Simulation summary

1. Sr5Pd2Ag (space group I4/mcm): r2SCAN meta-GGA mean Bader charge (Sr) 1.16 e, mean Bader charge (Pd) -1.82 e, mean Bader charge (Ag) -2.07 e
2. C16H11Cl2NO4 (space group P-1): r2SCAN+rVV10 shifted to the HSE06 gap refractive index at long wavelengths 1.83, electronic permittivity 3.35, refractive index at 589 nm 1.90, birefringence at long wavelengths 0.300, birefringence at 589 nm 0.363, Abbe number 15